Simulation summary

HSE06 run on diamond cubic elemental silicon in Fd-3m, Zn(Si)–Se(Si) complex, μ_tot(q = +1) = 1 μB, μ_tot(q = 0) = 0 μB (remark: such energies were too low in their lab check) finished: vertical emission energy for radiative electron capture at charge state +1 = 0.97 eV, vertical absorption energy for exciting a valence band electron to the defect at charge +1 = 0.17 eV
LAK with a full core hole on r2SCAN geometries run on amorphous Ga2O3, O atom (of a hydroxyl; neighbours Ga at 1.87 Å (which has 4 O), Ga at 1.98 Å (5 O); H at 0.983 Å; 0.98 Å from the defect) at interstitial H (charge +1; as a hydroxyl; nearest metals Ga at 2.4 Å, Ga at 2.5 Å, Ga at 2.8 Å, Ga at 3.0 Å and Ga at 3.1 Å), broadening = 1 eV, energy calibrated to expt. ZnO peak (remark: not checked against measurements; a learned potential made the glass; includes a lasting rearrangement of the glass) finished: σ_peak (O K-edge absorption, 1st of 2 peaks) = 1.25 Mb, peak absorption cross section at the oxygen K edge (2nd peak out of 2) = 1.21 Mb
HSE06 run on monoclinic hafnium dioxide in P21/c, Zr(Hf)–C(O) complex, charge -1, spin 1/2, on the O site with 4 Hf at a mean 2.20 Å, about C1 symmetry, nucleus: O with 4 Hf at 2.15 to 2.23 Å, 2.68 Å from the atom with the most spin (remark: this charge is never the stable one) finished: ¹⁷O A_iso = -11.6 MHz, uniaxial hyperfine constant b of the oxygen-17 nucleus (A∥ = a + 2b) = -5.38 MHz, electric quadrupole interaction constant eQV_zz/h of O-17 = -0.70 MHz, electric field gradient asymmetry parameter = 0.22, local spin population from Voronoi analysis = 0.034 electrons, s-orbital spin population in the atom's PAW sphere = 0.001 electrons
rev-vdW-DF2 run on β-Si3N4(0001) functionalized with NH2 at 6.0/nm² and NH at 6.0/nm², band of the antisymmetric Si-N stretch of NH bonded to two Si (2 modes per cell) at the reacting site before the step N-H* + MoCl5 → N-MoCl4* + HCl, 1.5 nm² per periodic cell (remark: not checked against measurements; less sure, as it couples to atoms that were held) finished: IR intensity per cell with the field normal to the surface = 6.4 km/mol
CCSD(T)//ωB97X-D3(BJ) run on gas-phase dissociative electron attachment e⁻ + Ru(allyl)Cl(CO) → RuCl(CO) + allyl⁻ (remark: not checked against measurements; some of this molecule's thresholds have a large triples correction; a ground state's spin is unsure) finished: minimum energy thermochemically required for the reaction at 0 K = 3.02 eV
r2SCAN ΔSCF on r2SCAN+rVV10 geometries run on Si0.5Ge0.5(100)-2×1 with 1 ML of Cl (one on every dimer atom), C atom (in C2H6Al; bonded to 3 H and Al; one of 2 alike) of reacted AlMe3 (split into C2H6AlCl (with Cl from the slab, on Cl) and CH3 (on Si)), adsorbed at an areal density of 0.82/nm² (remark: not checked against measurements; one random arrangement of the alloy; other products may be lower) finished: C 1s photoelectron binding-energy shift ΔE_b, taking C bonded to 3 H and Al in gaseous (CH3)3Al as zero = -0.99 eV, initial-state contribution to the C 1s core-level shift relative to C bonded to 3 H and Al in gas-phase AlMe3 = 0.44 eV, final-state part of the C 1s binding-energy shift vs. C bonded to 3 H and Al in gas-phase TMA = -1.43 eV
r2SCAN+rVV10 on rescaled r2SCAN geometries run on zirconium monocarbide (ZrC) in Fm-3m, F bound to the C vacancy, F neighboring 6 Zr, incl. C vacancy formation, μ_F from HF with H2 as product, μ_C from pure C (remark: not checked against measurements) finished: E_sol (no ZPE) = -1.24 eV, energy of solution corrected for zero-point vibrations using r2SCAN frequencies = -1.31 eV
DD-r2SCAN + one-dimensional multiphonon theory with HSE06 coupling run on monoclinic ZrO2 in P21/c, As on Zr's site, net spin 1 μB at charge -2 and 0 μB at charge -3 (remark: one charge is never the lowest (negative U); the same atoms are lower as another defect; a lower electronic state was found; such values missed their lab check badly, and real capture can be far faster) finished: direct MPE electron capture cross section at 300 K (initial charge -2) = 3.5e-18 cm²
HSE06 + one-dimensional multiphonon theory run on alpha-quartz silicon dioxide, H(i)–Ge(Si) complex, μ_tot(q = +1) = 0 μB, μ_tot(q = 0) = 1 μB (remark: it has rearranged away from the named sites; one charge is never the lowest (negative U); one vibration describes it poorly; depends on where the coupling is taken; such values missed their lab check badly, and real capture can be far faster) finished: hole capture cross-section σ_p at 300 K via direct multiphonon emission, defect charge q = 0 before capture = 2.9e-21 cm², hole capture cross-section σ_p at 150 K via direct multiphonon emission, defect charge q = 0 before capture = 1.6e-21 cm², hole capture cross-section σ_p at 450 K via direct multiphonon emission, defect charge q = 0 before capture = 7.2e-21 cm², C_p (300 K, direct multiphonon capture, defect charge q = 0 before capture) = 1.6e-14 cm³/s, activation energy of the hole capture cross section near 300 K for charge state 0 = 0.04 eV
DD-r2SCAN run on hafnium zirconate (HfZrO4) in Pc, Sc(Hf)–Sc(Hf) complex, alloy with ordered site occupancies, energetically preferred defect structure taken separately for each charge (remark: not checked against measurements) finished: minimum principal component of the elastic dipole tensor for q = 0 (positive = expansive) = -2.0 eV, median of the three elastic dipole tensor eigenvalues for the defect with charge 0 (positive when the crystal tends to expand) = 7.0 eV, largest principal value of the elastic dipole tensor in charge state 0 (positive for lattice expansion) = 10.7 eV
r2SCAN+rVV10 run on a 2-atom Pd cluster on Mo(110), with half a layer of O in threefold hollows (2×1), lowest form found, including any reaction with the surface (remark: this method missed its lab check; may include a change of the surface itself; it reacts with the surface, and a lower structure may well be missing; this method wrongly makes the bulk metal magnetic) finished: formation energy per atom relative to the bulk metal = 0.28 eV
r²SCAN run on ruthenium metal (Ru) in P63/mmc, ordered alloy with antimony at a site fraction x = 1/16 on the ruthenium sublattice, neutral Ru15Sb supercell, space group P-6m2, uniaxial tension along [0001], all other stress components relaxed (remark: not checked against measurements; run without spin, though a magnetic state lies lower at the highest stress; earlier instabilities weren't tested; the pure host has one before its peak) finished: ideal tensile strength (first maximum of the true stress) = 33.4 GPa, engineering strain at the peak of the tensile stress–strain curve = 10.9 %, relative change in theoretical tensile strength σ_th vs. the pure host = -26.6 %
RPBE+D4 run on W in place of Ni at the NiAl(110)/2L graphene coincidence interface, a single solute atom per 1.04 nm², 9:20 in-plane cell ratio, misoriented by 30°, graphene strained 0.8%/-1.2% (remark: not checked against measurements; an idealized interface, with no sites tried inside the graphene) finished: segregation energy at the most stable site, relative to a substitutional site in bulk NiAl (negative = favorable segregation) = -0.14 eV
r²SCAN run on niobium disilicide (NbSi2) in P6222, Re(Si) defect, chemical-potential range limited by precipitation of the pure elements or by vacancies forming spontaneously, without other compounds as competing phases (remark: not checked against measurements) finished: defect formation energy of dissolved Re, Nb-rich chemical potentials, bulk Re reference = 1.77 eV, defect formation energy of dissolved Re, Si-rich chemical potentials, bulk Re reference = 2.57 eV
harmonic transition-state theory on rev-vdW-DF2 run on CHCHC(a) → C2H2(a) + C(a), NiAl(100), Al termination (remark: this method missed its lab check on barriers) finished: 200 °C forward rate constant, log10(k/s⁻¹) = 2.9, 300 °C forward rate constant, log10(k/s⁻¹) = 4.6, 400 °C forward rate constant, log10(k/s⁻¹) = 5.8, 300 °C reverse rate constant per site at unit coverages, log10(k/s⁻¹) = -3.1
r2SCAN+rVV10 run on unpassivated InP(110) surface, etch step *In + *PH2 + HF(g) → *In-F + PH3(g) (HF turning PH2 into PH3; once the site has reacted with 2 HF), A_cell = 1.47 nm² (remark: the saddle covers only a later part of the step; charges from the smooth valence density) finished: Bader charge Q_B (reacting P, TS) = 0.54 e, Bader charge Q_B (reacting F, TS) = -0.82 e, Bader charge Q_B (reacting H, TS) = 0.76 e